- CsCl-type CaPd (Pm-3m): r2SCAN with the coupling to phonons electronic heat capacity coefficient γel (r2SCAN functional) 1.77 mJ/(mol K²)
- orthorhombic Zr3CBi (Cmcm, #63): r2SCAN meta-GGA shear modulus of elasticity 65 GPa, modulus of elasticity in tension 166 GPa
- YScO2(O2) (Cm): r2SCAN, of the electrons alone, at long wavelengths refractive index anisotropy (Δn) 0.175, refractive index 2.049
- cubic In5LiO8 (F-43m, #216): HSE06 hybrid DFT computed smallest direct gap 2.49 eV, computed SOC-corrected band gap 2.49 eV, D_calc 6.41 g cm⁻³, energy above the lowest-energy combination of other phases 48 meV atom⁻¹
- AgAlSeS (Cc): the Bethe-Salpeter equation for an X-ray absorption spectrum (on r2SCAN's bands) σ_abs at the first S K-edge XAS peak (BSE) 0.30 Mb
- orthorhombic SnZn2GeN4 (Pmn21, #31), temperature: 300, mass of: Ge, mass: 28.1: Boltzmann equation in the hybrid HSE06, with Ge's mass set to 28.1 proportion of lattice thermal conductivity due to interband phonon tunnelling at 300 K (Boltzmann transport, HSE06, modified mass for one element) 0.34 %, relative contribution of four-phonon processes to the scattering of heat-carrying modes at 300 K, from the HSE06 Boltzmann transport equation with the atomic mass of one element modified 3.9 %, MFP above which phonons carry half of the heat at 300 K (HSE06 Boltzmann transport, mass of one element altered) 488.4 nm, κL along a at 300 K (HSE06 BTE, one element's mass changed) 48.30 W/(m K), κL along b at 300 K (BTE, HSE06, one element's mass modified) 41.84 W/(m K), lattice thermal conductivity along the c axis at 300 K (BTE, HSE06) with the atomic mass of one element altered 47.08 W/(m K)
- monoclinic MnBO3 (C2/c, #15): Boltzmann equation in r2SCAN+U relative contribution of phonon coherences to the lattice thermal conductivity at 300 K (BTE, r2SCAN+U) 2.00 %, mode-averaged phonon linewidth normalized by frequency at 300 K in r2SCAN with a Hubbard U correction 1.0 %
- rhombohedral VBi6O12 (R-3, #148): Meep, on r2SCAN extinction ratio of the wire-grid polariser at a wavelength of 365 nm 8.7 dB, WGP transmittance at 365 nm 81 %
- orthorhombic silicon monoselenide (Cmcm, #63): HSE06 hybrid DFT computed energy band gap 0.56 eV
- cubic Al2Zr3O (P4132, #213): r2SCAN meta-GGA average volume per atom 16.7 Å³ per atom
- tetragonal Cd3Hg2SeS4 (I-4m2, #119): r2SCAN+rVV10 average volume per atom 25.9 Å³ per atom
- orthorhombic CuY2TlS4 (Cmcm, #63): HSE06 hybrid DFT computed energy band gap 1.78 eV
- orthorhombic CuBiTe2 (Pnma, #62), (001)-oriented surface: r2SCAN meta-GGA surface energy γ 0.14 J/m²
- Ca2BiScO6 (P21/c): Boltzmann equation in the hybrid HSE06 coherence (tunnelling) conductivity normalised to total κL at 300 K (HSE06 + BTE) 12.97 %, lattice thermal conductivity anisotropy ratio κ_max/κ_min at 300 K (BTE, HSE06) 1.15, lattice contribution to the thermal conductivity at 300 K, minimized over direction (Boltzmann equation, HSE06 hybrid functional) 3.86 W/(m K), mean phonon Γ/ω (HSE06, 300 K) 2.6 %, average κL at 300 K (HSE06, BTE) 4.08 W/(m K)
- monoclinic Al2GaN3 (Cm, #8): Boltzmann equation in r2SCAN wave-like tunneling fraction of the lattice thermal conductivity at 300 K from the Boltzmann transport equation with r2SCAN 0.10 %, κL,max/κL,min (r2SCAN, 300 K) 1.47, minimum over directions of the r2SCAN lattice thermal conductivity (LTC) at 300 K 105.8 W/(m K), mode-averaged phonon linewidth normalized by frequency at 300 K with the r2SCAN meta-GGA 0.3 %, κl,avg (300 K, phonon BTE, r2SCAN) 129.20 W/(m K)
- zinc-blende ZnS (F-43m, #216): Boltzmann equation in the hybrid HSE06 coherence (tunnelling) conductivity normalised to total κL at 300 K (HSE06 + BTE) 1.00 %, lattice thermal conductivity anisotropy ratio κ_max/κ_min at 300 K (BTE, HSE06) 1.00, lattice contribution to the thermal conductivity at 300 K, minimized over direction (Boltzmann equation, HSE06 hybrid functional) 35.36 W/(m K), avg. phonon linewidth/frequency (300 K, BTE, HSE06) 1.90 %, HSE06 lattice thermal conductivity κ_lat at 300 K, averaged over x, y and z 35.4 W/(m K); vs observed: thermal conductivity = 27 W/(m K) (cubic, single crystal, undoped)
- rhombohedral ZnBa3O4 (R-3c, #167): r2SCANh computed smallest direct gap 3.34 eV, computed SOC-corrected band gap 3.27 eV, D_calc 6.06 g cm⁻³, energy above the lowest-energy combination of other phases 31 meV atom⁻¹
- trigonal AlMgLiH6 (P321, #150): r2SCAN+rVV10 D_calc 1.36 g cm⁻³, energy above the lowest-energy combination of other phases -12 meV atom⁻¹, cohesion energy 2.62 eV per atom
- Hf2InN (P63/mmc), (10-13) surface: r2SCAN meta-GGA E_vac − EF 3.95 eV
- hexagonal NiLa2P2 (P63/mmc, #194): DFT (PBEsol) computed energy band gap 0.00 eV
- cubic Nd2SrO4 (Fd-3m, #227): Boltzmann equation in r2SCAN wave-like tunneling fraction of the lattice thermal conductivity at 300 K from the Boltzmann transport equation with r2SCAN 3.51 %, lattice thermal conductivity anisotropy ratio κ_max/κ_min at 300 K (BTE, r2SCAN) 1.00, minimum principal component of κph(300 K) from the BTE at the r²SCAN level 10.70 W/(m K), mode-averaged phonon linewidth normalized by frequency at 300 K with the r2SCAN meta-GGA 2.2 %, average lattice thermal conductivity at 300 K (r2SCAN) 10.7 W/(m K)
- Fe5Ga2Si (I4/mmm), (112) surface: r2SCAN meta-GGA E_vac − EF 4.29 eV
- monoclinic lead sesquioxide (P21/c, #14): DD-RSH-CAM with spin-orbit coupling computed difference between the lowest direct and fundamental band gaps (E_dir − Eg) in DD-RSH-CAM 0.20 eV
- tetragonal Mg5SbI4 (I4/m, #87): r2SCAN+rVV10 bulk elastic modulus 26 GPa
- orthorhombic AlFeHf (Amm2, #38): r2SCAN meta-GGA average volume per atom 15.7 Å³ per atom
- beta-sodium metavanadate (Pnma, #62): DD-RSH-CAM computed difference between the lowest direct and fundamental band gaps (E_dir − Eg) in DD-RSH-CAM 0.05 eV
- YPdF6 (P-1): HSE06 hybrid DFT computed smallest direct gap 2.85 eV
- orthorhombic Ag3Sb (Pmmn, #59): r2SCAN, from the Fermi surface mean plasma energy ħω_p 3.31 eV
- orthorhombic Al4Mn3 (Immm, #71), (001)-oriented surface: r2SCAN meta-GGA surface energy γ 1.26 J/m²
- rhombohedral Au3Cs3P2 (R-3m, #166): PBEsol, with HSE06's band energies hole weighted mobility μw (mobility × DOS mass^(3/2)) 25 cm²/Vs, μp in the basal plane of a uniaxial (tetragonal, trigonal or hexagonal) crystal 8 cm²/Vs
- triclinic Ni2CuTeO6 (P1, #1): r2SCAN+U bulk elastic modulus 170 GPa
- tetragonal InPd5P (P4/mmm, #123), (112)-oriented surface: r2SCAN meta-GGA surface energy γ 1.37 J/m²